We ran r2SCAN on the (10-10) face of hexagonal intermetallic Sc2Ti3Sn3 (space group P63/mcm) and found that its γ_surf is 0.96 J/m². We ran r2SCAN on NbV3Co4Si4 (space group P-43m) and found that its volume is 13.4 A^3/atom. We ran r2SCAN on cubic intermetallic Fe7Sn (space group Im-3m) and found that its net magnetization is 2.28 μ_B/atom. We ran r2SCAN on the (112) face of tetragonal YPtSi3 (yttrium platinum silicide) (space group I4mm) and found that its γ_surf is 1.04 J/m². We ran r2SCAN+rVV10 on Ga2Se5 (space group C2) and found that its decomposition energy ΔEd (compound minus competing phases) is 29 meV atom⁻¹. We ran r2SCAN on SrCdO2 (space group Fd-3m) and found that its high-frequency dielectric constant ε∞ (r2SCAN) is 4.33. When the (11-20) face of rhombohedral Zn3InPTe3 (space group R3m) is calculated with r2SCAN, the ionization potential (IP) is 5.39 eV. We ran r2SCAN on monoclinic gadolinium niobate (GdNbO4) (space group C2/c) (remark: without scattering by spins) and found that its r2SCAN-BTE κl ∥ a at 300 K is 4.90 W/m·K, its κL along b at 300 K (r2SCAN, phonon BTE) is 3.85 W/m·K, its lattice thermal conductivity along [001] at 300 K obtained by solving the BTE with r2SCAN force constants is 4.95 W/m·K, its lattice contribution to the thermal conductivity at 300 K (directional average, single isotope per element, r2SCAN + BTE) is 4.65 W/m·K and its lattice contribution to the thermal conductivity at 300 K, maximized over direction (Boltzmann equation, r2SCAN functional) is 5.18 W/m·K.